Simulation summary

Within r²SCAN, 2H-barium nickelate (11$\bar{2}$0) (5.6 Å thick film) is found to have an electron affinity of 3.24 eV.